- Ti4VGe3 (space group C2/c), W substituting for V, 1 in 4: HSE06 density of electronic states g(E) within roughly 0.4 eV on either side of the Fermi level 0.456 states/eV per atom
- Cr1 N6 Ti4 V1 (space group No. 12), neutral chromium antisite on the titanium site (Cr_Ti) (site 2 of 2), 24-atom cell: MVS density of electronic states g(E) within roughly 0.4 eV on either side of the Fermi level 0.452 states/eV per atom, spin polarisation near the Fermi level 16.73 %, total spin moment per cell 9.837 μB, largest on-site spin moment 2.698 μB
- Hf1 N6 Ti4 Zr1 (space group No. 156): TM density of electronic states g(E) within roughly 0.4 eV on either side of the Fermi level 0.399 states/eV per atom
- Mo1 Te8 Ti1 W2 (space group No. 1): r²SCAN+rVV10 density of electronic states g(E) within roughly 0.4 eV on either side of the Fermi level 0.437 states/eV per atom
- hexagonal zirconium(II) oxide, lithium replacing zirconium (LiZr) (3-fold site), 1 in 18: r²SCAN+rVV10 density of electronic states g(E) within roughly 0.4 eV on either side of the Fermi level 0.237 states/eV per atom
- Ga4 Pd4 Y3 (space group No. 12), lead replacing gallium (PbGa), 1 in 12: PBEsol density of electronic states g(E) within roughly 0.4 eV on either side of the Fermi level 0.555 states/eV per atom
- As3 Ca2 Cu4 Ge1 (space group No. 21), lead replacing arsenic (PbAs) (4-fold site), 1 in 9: r2SCAN density of electronic states g(E) within roughly 0.4 eV on either side of the Fermi level 0.262 states/eV per atom
- Nb2 Ru3 Ti1 (space group No. 123), tantalum replacing titanium (TaTi), 1 in 4: HSE06 density of electronic states g(E) within roughly 0.4 eV on either side of the Fermi level 0.741 states/eV per atom
- L12 NbRh3, platinum replacing rhodium (PtRh), 16.7% Pt: r2SCAN (remark: doubtful: the average over energy may be far from the value at the Fermi level itself, and can even change the other way) density of electronic states g(E) within roughly 0.4 eV on either side of the Fermi level 0.573 states/eV per atom
- Bi1 Pd5 Zn1 (space group No. 123), antimony replacing bismuth (SbBi), 1 in 4: PBEsol density of electronic states g(E) within roughly 0.4 eV on either side of the Fermi level 0.539 states/eV per atom
- Au1 Pt6 W1 (space group No. 123), palladium replacing gold (PdAu), 1 in 4: MS-B86bl density of electronic states g(E) within roughly 0.4 eV on either side of the Fermi level 0.756 states/eV per atom
- MgRhCuSn (space group F-43m), In substituting for Sn, 12.5% In: HSE06 density of electronic states g(E) within roughly 0.4 eV on either side of the Fermi level 0.335 states/eV per atom
- ZrTiPd2Cu2In2 (space group P-4m2): r²SCAN+rVV10 density of electronic states g(E) within roughly 0.4 eV on either side of the Fermi level 0.434 states/eV per atom
- Ag1 Al6 Ca1 (space group No. 123), neutral aluminum antisite on the calcium site (AlCa), 32-atom cell: HSE06 density of electronic states g(E) within roughly 0.4 eV on either side of the Fermi level 0.232 states/eV per atom
- In3 Ir1 La3 Sn2 (space group No. 189), yttrium replacing lanthanum (YLa), 16.7% Y: r2SCAN density of electronic states g(E) within roughly 0.4 eV on either side of the Fermi level 0.364 states/eV per atom
- Ga2 Ni1 Zr6 (space group No. 189): TM density of electronic states g(E) within roughly 0.4 eV on either side of the Fermi level 1.078 states/eV per atom
- Ga8 Ru3 Y3 (space group No. 12), calcium replacing yttrium (CaY) (16-fold site), 1 in 6: HISS density of electronic states g(E) within roughly 0.4 eV on either side of the Fermi level 0.353 states/eV per atom
- NiAs-type cobalt monoantimonide (space group No. 194), bismuth replacing antimony (BiSb), 1 in 16: LDA density of electronic states g(E) within roughly 0.4 eV on either side of the Fermi level 0.751 states/eV per atom
- B2 Co1 Nb1 (space group No. 62): rMS-RPBEl density of electronic states g(E) within roughly 0.4 eV on either side of the Fermi level 0.507 states/eV per atom
- eta2-AlCu (space group No. 12), palladium replacing copper (PdCu) (site 2 of 3), 1 in 15: HSE06 density of electronic states g(E) within roughly 0.4 eV on either side of the Fermi level 0.164 states/eV per atom
- Au1 La1 Y1 Zn1 (space group No. 216): optPBE-vdW density of electronic states g(E) within roughly 0.4 eV on either side of the Fermi level 0.968 states/eV per atom
- Nb2 Se3, tantalum replacing niobium (TaNb) (site 1 of 2) in a sheet, 1 in 14: optB88-vdW density of electronic states g(E) within roughly 0.4 eV on either side of the Fermi level 0.416 states/eV per atom
- Al1 Ga3 La3 (space group No. 2), neutral aluminum antisite on the gallium site (AlGa) (next to 1 Al and 1 Ga), 28-atom cell: HSE06 density of electronic states g(E) within roughly 0.4 eV on either side of the Fermi level 0.538 states/eV per atom
- Y4As3Sb (space group Cmmm), neutral Y vacancy (next to 4 As and 2 Sb), 32-atom cell: r2SCAN density of electronic states g(E) within roughly 0.4 eV on either side of the Fermi level 0.267 states/eV per atom